Simulation summary

Compound	Symmetry	Method	Remark	Energy relative to the CsCl-type phase [meV per atom]
tetragonal intermetallic BaZn	P4/mmm	DFT-LDA	doubtful: it includes the strain energy of another functional's geometry	-0.16
cubic ruthenium silicide RuSi	F-43m	r²SCAN-L	-	754.0
orthorhombic intermetallic NiAl	Pmmn	HSE	doubtful: it includes the strain energy of another functional's geometry	68.32
epsilon-FeSi	P2_13	SCAN	doubtful: it includes the strain energy of another functional's geometry	50.40
rhombohedral intermetallic PdCu	R-3m	HSE	doubtful: it includes the strain energy of another functional's geometry	41.34